Simulation summary

DFT-PBEsol gives Pd<sub>3</sub>Au [Pm-3m] (in the unit cell of Ag<sub>3</sub>Au) (remark: without LO-TO splitting) a highest phonon wavenumber at q = 0 (without LO–TO splitting) of 168 1/cm.

DFT-PBEsol gives BaInO<sub>2</sub>I [Cmcm] (remark: without LO-TO splitting) a highest phonon wavenumber at q = 0 (without LO–TO splitting) of 538 1/cm.

PET-MAD-S 1.6 (machine-learned potential) predicts that HgZnSeTe [P3m1] (in the unit cell of CdZnSeTe) (remark: without LO-TO splitting) has a highest phonon wavenumber at q = 0 (without LO–TO splitting) of 207 1/cm.

PET-OMat-S (machine-learned potential) gives hcp metallic silver [P6<sub>3</sub>/mmc] (+1.2% biaxial strain parallel to (10-10)) (remark: without LO-TO splitting) a highest phonon wavenumber at q = 0 (without LO–TO splitting) of 149 1/cm.

r2SCAN+rVV10 gives B2 NiAl [Pm-3m] (remark: without LO-TO splitting) a highest phonon wavenumber at q = 0 (without LO–TO splitting) of 314 1/cm.

SevenNet-0 (machine-learned potential) predicts that Au<sub>2</sub>Pb [Fd-3m] (+2.4% biaxial strain parallel to (110)) (remark: without LO-TO splitting) has a highest phonon wavenumber at q = 0 (without LO–TO splitting) of 147 1/cm.

PET-OMat-S (machine-learned potential) gives TiSiO4 [Cmmm] (-2.25% biaxial strain in the (010) plane) (remark: without LO-TO splitting) a highest phonon wavenumber at q = 0 (without LO–TO splitting) of 875 1/cm.

DFT (LDA) predicts that a sheet of MgB2H8 (remark: without LO-TO splitting) has a highest phonon wavenumber at q = 0 (without LO–TO splitting) of 2556 1/cm.

GFN1-xTB (tight binding) predicts that Ga4InP3As2 [Cm] (remark: without LO-TO splitting) has a highest phonon wavenumber at q = 0 (without LO–TO splitting) of 343 1/cm.

Stillinger-Weber (force field) gives CdHg<sub>2</sub>STe<sub>2</sub> [P3m1] (remark: without LO-TO splitting) a highest phonon wavenumber at q = 0 (without LO–TO splitting) of 320 1/cm.

SevenNet-0 (machine-learned potential) predicts that Sn<sub>3</sub>Si<sub>2</sub>GeS<sub>12</sub> [P1] (remark: without LO-TO splitting) has a highest phonon wavenumber at q = 0 (without LO–TO splitting) of 491 1/cm.

DFT-PBE predicts that ordered Ge<sub>0.5</sub>Si<sub>0.5</sub>C [P3m1] (+3.6% biaxial strain parallel to (11-20)) (remark: without LO-TO splitting) has a highest phonon wavenumber at q = 0 (without LO–TO splitting) of 702 1/cm.

DFT-PBEsol predicts that Ti<sub>4</sub>C<sub>3</sub>N [Pm-3m] (uniaxially strained by +1.5% along [001]) (remark: without LO-TO splitting) has a highest phonon wavenumber at q = 0 (without LO–TO splitting) of 610 1/cm.

DFT-PBEsol gives hexagonal trilithium phosphide (+0.5% biaxial strain parallel to (11-20)) (remark: without LO-TO splitting) a highest phonon wavenumber at q = 0 (without LO–TO splitting) of 482 1/cm.

DFT (LDA) gives Ba<sub>2</sub>ZrS<sub>4</sub> [I4/mmm] (+0.5% biaxial strain parallel to (001)) (remark: without LO-TO splitting) a highest phonon wavenumber at q = 0 (without LO–TO splitting) of 379 1/cm.

optB88-vdW gives HfVN<sub>2</sub> [P-6m2] (remark: without LO-TO splitting) a highest phonon wavenumber at q = 0 (without LO–TO splitting) of 639 1/cm.